Computed values

When Ag5ZnSb (P4/mmm, no. 123) is calculated with PET-OMat-S (machine-learned potential), the bulk modulus K is 71 GPa.

We ran vdW-DF-cx on the point defect Mg_{Ag} in PtAg3 (Pm-3m, no. 221) (1 in 24) and found that its electronic density of states near the Fermi level (within about 0.4 eV) is 0.291 states/eV per atom.